rev-vdW-DF2 run on chalcopyrite cadmium germanium diarsenide, Te substituting for As, sublattice concentration 1/16 finished: substitution energy E_sub = 0.1 eV
WC run on X1-lutetium monosilicate, Ge substituting for Si, sublattice concentration 1/4 (remark: doubtful: it includes the strain energy of another functional's geometry) finished: substitution energy E_sub = 3.8 eV
PET-OMat-S (machine-learned potential) run on monoclinic Cu6PdPt5 (space group P2/m, No. 10), Al substituting for Pt (next to 8 Cu and 4 Pt), sublattice concentration 1/10 finished: substitution energy E_sub = -1.9 eV
HSE06+D3(BJ) run on trigonal Nb3S4 (space group P-3m1, No. 164), Zr substituting for Nb (site 1 of 2), sublattice concentration 1/12 finished: substitution energy E_sub = -1.5 eV
PBEsol run on tetragonal Sn3Pd12Mo (space group P4/mmm, No. 123), Pb substituting for Sn (site 1 of 2), sublattice concentration 1/6 finished: substitution energy E_sub = 1.0 eV
N12 run on Ag6SiSO8 (space group I41/amd), Na substituting for Ag (5-fold site), 1 in 12 (remark: doubtful: it includes the strain energy of another functional's geometry) finished: substitution energy E_sub = -2.5 eV
MS-PBEl run on cubic barium silicide, Pb substituting for Si, sublattice concentration 1/32 (remark: doubtful: it includes the strain energy of another functional's geometry) finished: substitution energy E_sub = 0.4 eV
PBEsol run on triclinic CuBaSbSe3 (space group P-1, No. 2), Mg substituting for Sb, sublattice concentration 1/6 finished: substitution energy E_sub = -2.1 eV